{"formula": "hexagonal Hf9Si8N16", "sg": "P-62m", "xc": "r2SCAN meta-GGA", "calculated density [g/cm3]": 8.28, "signed distance to the hull of all other phases (positive above) [meV per atom]": 121, "E_coh [eV atom⁻¹]": 6.60, "Fermi-level density of states [per eV per atom]": 0.06}
{"formula": "orthorhombic barium aluminum arsenide (Ba3Al2As4)", "sg": "Pnma", "xc": "r2SCAN+rVV10", "calculated density [g/cm3]": 4.88, "signed distance to the hull of all other phases (positive above) [meV per atom]": -20, "E_coh [eV atom⁻¹]": 4.12, "measured": "Ba3Al2As4 (orthorhombic): density 4.909 g/cm³ (200 K, from X-ray cell)"}
{"formula": "cubic Hf-Re compound HfRe", "sg": "Fd-3m", "xc": "GGA-PBEsol", "calculated density [g/cm3]": 18.06, "signed distance to the hull of all other phases (positive above) [meV per atom]": 184, "Fermi-level density of states [per eV per atom]": 0.74}
{"formula": "tetragonal Pd-Cu-Ag compound Pd2CuAg", "sg": "P4/mmm", "xc": "r2SCAN meta-GGA", "calculated density [g/cm3]": 10.89, "signed distance to the hull of all other phases (positive above) [meV per atom]": 14, "E_coh [eV atom⁻¹]": 3.82, "Fermi-level density of states [per eV per atom]": 0.45}
{"formula": "cubic magnesium sulfide (MgS)", "sg": "F-43m", "xc": "r2SCAN+rVV10", "calculated density [g/cm3]": 2.08, "E_coh [eV atom⁻¹]": 4.09, "measured": "MgS (Fm-3m): cohesive energy 185 kcal/mol (six-coordinate structure); MgS (cubic, Fm-3m): density 2.68 g/cm³ (theoretical density)"}
{"formula": "Li3NbO4", "sg": "P2/c", "xc": "r2SCAN meta-GGA", "calculated density [g/cm3]": 3.97, "E_coh [eV atom⁻¹]": 5.44}
{"formula": "orthorhombic zirconium germanide (Zr2Ge3)", "sg": "Pmmn", "xc": "r2SCAN meta-GGA", "calculated density [g/cm3]": 7.18, "signed distance to the hull of all other phases (positive above) [meV per atom]": 32, "E_coh [eV atom⁻¹]": 5.30, "Fermi-level density of states [per eV per atom]": 0.26}
{"formula": "rhombohedral Hf2GeSeS4", "sg": "R3m", "xc": "r2SCAN meta-GGA", "calculated density [g/cm3]": 5.37, "signed distance to the hull of all other phases (positive above) [meV per atom]": 17, "E_coh [eV atom⁻¹]": 5.28}